1. terbium disulfide (P21/c): HSE06 (remark: 4f levels left out) theoretical band gap 1.04 eV
2. Ni5Pr (P6/mmm): r²SCAN (remark: 4f moments left out) net moment 0.31 μB per atom